Formula & Space group & Case & Method & Remark & Result \\
\hline
hexagonal barium aluminum germanide (BaAlGe) & #194 & rubidium replacing barium (site 1 of 2), site fraction 1/16 & HSE06 & doubtful: it includes the strain energy of another functional's geometry & ΔE$_{sub}$ 1.5 eV \\
tetragonal intermetallic Pt$_4$Ni & #87 & - & HSE06 & - & calculated energy band gap 0.0 eV \\